Formula & System & Method & Remark & Result \\
\hline
reaction Ru(dmbd)(CO)3* → Ru(dmbd)(CO)2* + CO* on Ru(0001) & dmbd: 2,3-dimethylbutadiene & harmonic transition-state theory on RPBE//rev-vdW-DF2 & a ligand is bound by another atom than usual & log10 k_fwd (s⁻¹) at 200 °C 12.6; log10 k_fwd (s⁻¹) at 300 °C 12.6; log10 k_fwd (s⁻¹) at 400 °C 12.6 \\
the reaction Ni(CH2CHCH2)2* + H* → Ni(CH2CHCH2)* + CH3CHCH2* on Ni-terminated δ-Ni2Si(100) (axes b < a < c) & - & harmonic transition-state theory on r²SCAN+rVV10//rev-vdW-DF2 & the same calculation in rev-vdW-DF2 missed its lab check on barriers; the barrier may be far too high, as the path may not begin at the reactant's lowest pose & log10(k_f/s⁻¹) at 200 °C, per site at unit coverages 4.9; log10(k_f/s⁻¹) at 300 °C, per site at unit coverages 6.3; log10(k_f/s⁻¹) at 400 °C, per site at unit coverages 7.3; common logarithm of the rate constant of the back reaction in s⁻¹ per site, at 300 °C and unit coverages 0.0 \\
the reaction PF3* → PF2* + F* on Si-terminated IrSi(011) (axes b < a < c) & - & harmonic transition-state theory on r²SCAN+rVV10//rev-vdW-DF2 & the same calculation in rev-vdW-DF2 missed its lab check on barriers & log10 k_fwd (s⁻¹) at 200 °C 7.7; log10 k_fwd (s⁻¹) at 300 °C 8.4; log10 k_fwd (s⁻¹) at 400 °C 9.0; common logarithm of the rate constant of the back reaction in s⁻¹ per site, at 300 °C and unit coverages -2.4; log10 of the reactive sticking coefficient at 300 °C 0.0 \\
CHCC(O)CHCCC* → CHCC(O)CHC* + C2* on Ir(211) & - & harmonic transition-state theory on RPBE//rev-vdW-DF2 & - & log10 k_fwd (s⁻¹) at 200 °C -3.1; log10 k_fwd (s⁻¹) at 300 °C -0.2; log10 k_fwd (s⁻¹) at 400 °C 1.8; common logarithm of the rate constant of the back reaction in s⁻¹ per site, at 300 °C and unit coverages -4.3 \\
reaction Al(CH3CH(CH2)CH3)(EtCp)* → Al(EtCp)* + CH3CH(CH2)CH3* on Al/Ir-terminated IrAl(110) & - & harmonic transition-state theory on optB88-vdW//rev-vdW-DF2 & the same calculation in rev-vdW-DF2 missed its lab check on barriers; a much lower path may exist & log10 k_fwd (s⁻¹) at 200 °C -0.9; log10 k_fwd (s⁻¹) at 300 °C 1.8; log10 k_fwd (s⁻¹) at 400 °C 3.6; common logarithm of the rate constant of the back reaction in s⁻¹ per site, at 300 °C and unit coverages 1.1 \\
elementary step *Al(CH3)3 + *MoOF4 → *Al(CH3)3F + *MoOF3 on the Mo(110) surface & - & harmonic transition-state theory on RPBE//rev-vdW-DF2 & the barrier may be too low, as DFT didn't follow the whole path & log10(k_f/s⁻¹) at 200 °C, per site at unit coverages 8.8; log10(k_f/s⁻¹) at 300 °C, per site at unit coverages 9.6; log10(k_f/s⁻¹) at 400 °C, per site at unit coverages 10.2; common logarithm of the rate constant of the back reaction in s⁻¹ per site, at 300 °C and unit coverages 1.6 \\
the reaction SiHI* → SiI* + H* on Si-terminated C54-TiSi2(111) & - & harmonic transition-state theory on rev-vdW-DF2 & this method missed its lab check on barriers & log10 k_fwd (s⁻¹) at 200 °C 8.1; log10 k_fwd (s⁻¹) at 300 °C 9.0; log10 k_fwd (s⁻¹) at 400 °C 9.6; common logarithm of the rate constant of the back reaction in s⁻¹ per site, at 300 °C and unit coverages 9.1 \\
H-elimination step cyclo[CH2CH2CH2CH2CH2CH2CH2CH]* → cyclo[CH2CH2CH2CH2CH2CH2CHCH]* + H* on an Cu(111) slab & - & harmonic transition-state theory on r²SCAN+rVV10//rev-vdW-DF2 & the same calculation in rev-vdW-DF2 missed its lab check on barriers & log10 k_fwd (s⁻¹) at 200 °C 9.1; log10 k_fwd (s⁻¹) at 300 °C 9.8; log10 k_fwd (s⁻¹) at 400 °C 10.4; common logarithm of the rate constant of the back reaction in s⁻¹ per site, at 300 °C and unit coverages 5.5 \\
H atom transfer from adsorbed CH3NCH to the Si-terminated TaSi2(10-12) surface, leaving CH2NCH* & - & harmonic transition-state theory on rev-vdW-DF2 & this method missed its lab check on barriers & log10 k_fwd (s⁻¹) at 200 °C 1.3; log10 k_fwd (s⁻¹) at 300 °C 3.3; log10 k_fwd (s⁻¹) at 400 °C 4.8 \\
the reaction Ti(NH3)Br2* → TiBr2* + NH3* on N/Ti-terminated TiN(100) & - & harmonic transition-state theory on RPBE//rev-vdW-DF2 & - & log10 k_fwd (s⁻¹) at 200 °C 9.1; log10 k_fwd (s⁻¹) at 300 °C 9.7; log10 k_fwd (s⁻¹) at 400 °C 10.1; common logarithm of the rate constant of the back reaction in s⁻¹ per site, at 300 °C and unit coverages 10.6 \\
reaction Rh(EtCp)(CO)2* + O* → Rh(EtCp)(CO)* + CO2* on Rh(111) & - & harmonic transition-state theory on RPBE//rev-vdW-DF2 & - & log10(k_f/s⁻¹) at 200 °C, per site at unit coverages -2.2; log10(k_f/s⁻¹) at 300 °C, per site at unit coverages 0.4; log10(k_f/s⁻¹) at 400 °C, per site at unit coverages 2.2; common logarithm of the rate constant of the back reaction in s⁻¹ per site, at 300 °C and unit coverages -3.3 \\
dissociation of adsorbed NH3 into adsorbed NH2 and H on the Al/Co-terminated CoAl(110) surface & - & harmonic transition-state theory on optB88-vdW//rev-vdW-DF2 & the same calculation in rev-vdW-DF2 missed its lab check on barriers & log10 k_fwd (s⁻¹) at 200 °C 3.8; log10 k_fwd (s⁻¹) at 300 °C 5.3; log10 k_fwd (s⁻¹) at 400 °C 6.3; common logarithm of the rate constant of the back reaction in s⁻¹ per site, at 300 °C and unit coverages 1.0; log10 of the reactive sticking coefficient at 300 °C -3.0 \\
dissociation of adsorbed C2H2 into adsorbed CHC and H on the Al/Ni-terminated NiAl(110) surface & - & harmonic transition-state theory on r²SCAN+rVV10//rev-vdW-DF2 & the same calculation in rev-vdW-DF2 missed its lab check on barriers & log10 k_fwd (s⁻¹) at 200 °C -1.0; log10 k_fwd (s⁻¹) at 300 °C 1.5; log10 k_fwd (s⁻¹) at 400 °C 3.3; common logarithm of the rate constant of the back reaction in s⁻¹ per site, at 300 °C and unit coverages 3.3; log10 of the reactive sticking coefficient at 300 °C 0.0 \\
formation of adsorbed Cp and SiH2 from adsorbed cyclo[CH(SiH2)CHCHCHCH] on silicon-terminated hexagonal MoSi2(10-11) & - & harmonic transition-state theory on optB88-vdW//rev-vdW-DF2 & the same calculation in rev-vdW-DF2 missed its lab check on barriers; no saddle was found on the path & log10 k_fwd (s⁻¹) at 200 °C 7.3; log10 k_fwd (s⁻¹) at 300 °C 8.8; log10 k_fwd (s⁻¹) at 400 °C 9.8; common logarithm of the rate constant of the back reaction in s⁻¹ per site, at 300 °C and unit coverages 9.3 \\
the reaction cyclo[CH(SiCl)CHCHCHCH]* → (Cp)* + SiCl* on Si-terminated NbSi2(10-12) & - & harmonic transition-state theory on optB88-vdW//rev-vdW-DF2 & the same calculation in rev-vdW-DF2 missed its lab check on barriers; the barrier may be too low, as DFT didn't follow the whole path & log10 k_fwd (s⁻¹) at 200 °C 8.7; log10 k_fwd (s⁻¹) at 300 °C 9.6; log10 k_fwd (s⁻¹) at 400 °C 10.3; common logarithm of the rate constant of the back reaction in s⁻¹ per site, at 300 °C and unit coverages 6.0 \\
dissociation of adsorbed CH2OH into adsorbed CHOH and H on the Co/Si-terminated CoSi2(110) surface & - & harmonic transition-state theory on rev-vdW-DF2 & this method missed its lab check on barriers & log10 k_fwd (s⁻¹) at 200 °C 6.9; log10 k_fwd (s⁻¹) at 300 °C 8.1; log10 k_fwd (s⁻¹) at 400 °C 8.9; common logarithm of the rate constant of the back reaction in s⁻¹ per site, at 300 °C and unit coverages 9.1 \\
CH3CH(CH2)CH3(ads) → CH3C(CH2)CH3(ads) + H(ads) on Al-terminated θ-phase CuAl2(001) & - & harmonic transition-state theory on r²SCAN+rVV10//rev-vdW-DF2 & the same calculation in rev-vdW-DF2 missed its lab check on barriers & log10 k_fwd (s⁻¹) at 200 °C 4.0; log10 k_fwd (s⁻¹) at 300 °C 5.6; log10 k_fwd (s⁻¹) at 400 °C 6.7; common logarithm of the rate constant of the back reaction in s⁻¹ per site, at 300 °C and unit coverages 6.5 \\
the reaction cyclo[CH(SiH2)CHCHCHCH]* → cyclo[CH(SiH)CHCHCHCH]* + H* on Co/Si-terminated CoSi(100) & - & harmonic transition-state theory on r²SCAN+rVV10//rev-vdW-DF2 & the same calculation in rev-vdW-DF2 missed its lab check on barriers; the slab's lower magnetic state isn't used & log10 k_fwd (s⁻¹) at 200 °C 9.8; log10 k_fwd (s⁻¹) at 300 °C 10.5; log10 k_fwd (s⁻¹) at 400 °C 11.0 \\
reaction Hf(N(CH3)2)2(NH2)* → Hf(N(CH3)2)2* + NH2* on Hf/N-terminated HfN(100) & - & harmonic transition-state theory on r²SCAN+rVV10//rev-vdW-DF2 & the same calculation in rev-vdW-DF2 missed its lab check on barriers; the program warned about an electronic state & log10 k_fwd (s⁻¹) at 200 °C 4.1; log10 k_fwd (s⁻¹) at 300 °C 5.8; log10 k_fwd (s⁻¹) at 400 °C 6.9; common logarithm of the rate constant of the back reaction in s⁻¹ per site, at 300 °C and unit coverages 8.3 \\
*CH3CH(CH3)O → *CH3C(CH3)O + *H over Ni(111) & - & harmonic transition-state theory on rev-vdW-DF2 & this method missed its lab check on barriers & log10 k_fwd (s⁻¹) at 200 °C 5.7; log10 k_fwd (s⁻¹) at 300 °C 7.0; log10 k_fwd (s⁻¹) at 400 °C 7.9; common logarithm of the rate constant of the back reaction in s⁻¹ per site, at 300 °C and unit coverages 8.1 \\
dissociation of adsorbed CH3C into adsorbed CH2C and H on the Si/Ti-terminated Ti5Si3(0001) surface & - & harmonic transition-state theory on r²SCAN+rVV10//rev-vdW-DF2 & the same calculation in rev-vdW-DF2 missed its lab check on barriers; run without spin, with rev-vdW-DF2's change with spin added; the program warned about an electronic state; the barrier may be too low, as DFT didn't follow the whole path & log10 k_fwd (s⁻¹) at 200 °C 5.3; log10 k_fwd (s⁻¹) at 300 °C 6.6; log10 k_fwd (s⁻¹) at 400 °C 7.6; common logarithm of the rate constant of the back reaction in s⁻¹ per site, at 300 °C and unit coverages -1.4 \\
surface step SiBr* + H* → HBr* + Si* over Si-terminated WSi2(112) (tetragonal phase) & - & harmonic transition-state theory on optB88-vdW//rev-vdW-DF2 & the same calculation in rev-vdW-DF2 missed its lab check on barriers & log10(k_f/s⁻¹) at 200 °C, per site at unit coverages -1.6; log10(k_f/s⁻¹) at 300 °C, per site at unit coverages 1.0; log10(k_f/s⁻¹) at 400 °C, per site at unit coverages 2.9; common logarithm of the rate constant of the back reaction in s⁻¹ per site, at 300 °C and unit coverages 11.7 \\
reaction Ru(CO)5* → Ru(CO)4* + CO* on Ru/Si-terminated CsCl-type RuSi(110) & - & harmonic transition-state theory on r²SCAN+rVV10//rev-vdW-DF2 & the same calculation in rev-vdW-DF2 missed its lab check on barriers; it probably has a faster way to split; further bonds break past the saddle & log10 k_fwd (s⁻¹) at 200 °C 10.1; log10 k_fwd (s⁻¹) at 300 °C 10.5; log10 k_fwd (s⁻¹) at 400 °C 10.8; common logarithm of the rate constant of the back reaction in s⁻¹ per site, at 300 °C and unit coverages -5.4; log10 of the reactive sticking coefficient at 300 °C 0.0 \\
Ta(CH3)3Cl* + AlH3Cl* -> TaH(CH3)3Cl* + AlH2Cl* on Al-terminated Al3Ta (110) & - & harmonic transition-state theory on rev-vdW-DF2 & this method missed its lab check on barriers & log10(k_f/s⁻¹) at 200 °C, per site at unit coverages 6.7; log10(k_f/s⁻¹) at 300 °C, per site at unit coverages 7.9; log10(k_f/s⁻¹) at 400 °C, per site at unit coverages 8.7; common logarithm of the rate constant of the back reaction in s⁻¹ per site, at 300 °C and unit coverages 7.8 \\
reaction Al(CH3CH(CH2)CH3)3Br* → Al(CH3CH(CH2)CH3)2Br* + CH3CH(CH2)CH3* on Al-terminated γ-TiAl(110) & - & harmonic transition-state theory on optB88-vdW//rev-vdW-DF2 & the same calculation in rev-vdW-DF2 missed its lab check on barriers; no saddle was found on the path & log10 k_fwd (s⁻¹) at 200 °C 9.0; log10 k_fwd (s⁻¹) at 300 °C 9.9; log10 k_fwd (s⁻¹) at 400 °C 10.6; common logarithm of the rate constant of the back reaction in s⁻¹ per site, at 300 °C and unit coverages 8.4 \\
dissociation of adsorbed SiCl2CH3 into adsorbed CH3 and SiCl2 on the Si-terminated Mo3Si(110) surface & - & harmonic transition-state theory on optB88-vdW//rev-vdW-DF2 & the same calculation in rev-vdW-DF2 missed its lab check on barriers & log10 k_fwd (s⁻¹) at 200 °C 0.4; log10 k_fwd (s⁻¹) at 300 °C 2.5; log10 k_fwd (s⁻¹) at 400 °C 4.0; common logarithm of the rate constant of the back reaction in s⁻¹ per site, at 300 °C and unit coverages 4.5 \\
CH3NH* dissociation into CH3* + NH* on the silicon-terminated (210) surface of TiSi (b < c < a setting) & - & harmonic transition-state theory on RPBE//rev-vdW-DF2 & - & log10 k_fwd (s⁻¹) at 200 °C -2.3; log10 k_fwd (s⁻¹) at 300 °C 0.4; log10 k_fwd (s⁻¹) at 400 °C 2.4; common logarithm of the rate constant of the back reaction in s⁻¹ per site, at 300 °C and unit coverages -3.5 \\
the reaction CH3OH* → CH3* + OH* on Al-terminated Al3Ti(110) & - & harmonic transition-state theory on RPBE//rev-vdW-DF2 & - & log10 k_fwd (s⁻¹) at 200 °C 2.3; log10 k_fwd (s⁻¹) at 300 °C 4.3; log10 k_fwd (s⁻¹) at 400 °C 5.7; common logarithm of the rate constant of the back reaction in s⁻¹ per site, at 300 °C and unit coverages -7.6; log10 of the reactive sticking coefficient at 300 °C -10.0 \\
cleavage of one H atom from adsorbed HCHO to form HCO* and H* on the Sc/Si termination of ScSi(010) (axes chosen so that c < a < b) & - & harmonic transition-state theory on RPBE//rev-vdW-DF2 & - & log10 k_fwd (s⁻¹) at 200 °C 3.7; log10 k_fwd (s⁻¹) at 300 °C 5.4; log10 k_fwd (s⁻¹) at 400 °C 6.6; log10 of the reactive sticking coefficient at 300 °C 0.0 \\
H atom transfer from adsorbed CH2NH to the Al-terminated RuAl(100) surface, leaving CHNH* & - & harmonic transition-state theory on rev-vdW-DF2 & this method missed its lab check on barriers & log10 k_fwd (s⁻¹) at 200 °C 7.8; log10 k_fwd (s⁻¹) at 300 °C 8.7; log10 k_fwd (s⁻¹) at 400 °C 9.4; common logarithm of the rate constant of the back reaction in s⁻¹ per site, at 300 °C and unit coverages 9.9; log10 of the reactive sticking coefficient at 300 °C 0.0 \\
the reaction cyclo[C(CH2CH3)CH2CH2CH2CH2]* → cyclo[C(CH2CH3)CH2CH2CH2CH]* + H* on Ni/Si-terminated NiSi(010) (axes b < a < c) & - & harmonic transition-state theory on RPBE//rev-vdW-DF2 & - & log10 k_fwd (s⁻¹) at 200 °C 1.4; log10 k_fwd (s⁻¹) at 300 °C 3.4; log10 k_fwd (s⁻¹) at 400 °C 4.9; common logarithm of the rate constant of the back reaction in s⁻¹ per site, at 300 °C and unit coverages -0.4 \\
scission of surface-bound Rh(CH3)(PF3)2 into surface-bound Rh(PF3)2 and CH3 on the Al/Rh termination of RhAl(110) & - & harmonic transition-state theory on RPBE//rev-vdW-DF2 & - & log10 k_fwd (s⁻¹) at 200 °C 11.5; log10 k_fwd (s⁻¹) at 300 °C 11.7; log10 k_fwd (s⁻¹) at 400 °C 11.8; common logarithm of the rate constant of the back reaction in s⁻¹ per site, at 300 °C and unit coverages 6.4 \\